First-principles data

Compound  Space group  Theory  Result
hexagonal PtAg intermetallic  No. 187  RPA@r2SCAN  formation energy per atom -0.06 eV per atom
tetragonal Ge1 N2 Sr1  No. 122  evGW0@PBEsol  calculated Eg^dir 3.935 eV